DFT results

Q: What does GGA-PBEsol give for La2Rh [Pnnm]?
A: The mean density of states in a window of roughly ±0.4 eV centred on EF is 0.995 states/eV per atom, the isotropic shear modulus μ (Hill approximation) is 15.83 GPa, the Young's modulus (Voigt–Reuss–Hill average) is 42.31 GPa, the largest normal-mode wavenumber at the simulation cell's Brillouin-zone center is 157.9 cm⁻¹, the Drude plasma energy ħω_p averaged over directions is 3.062 eV and the orientationally averaged ρλ figure of merit is 19.98 10⁻¹⁶ Ω m².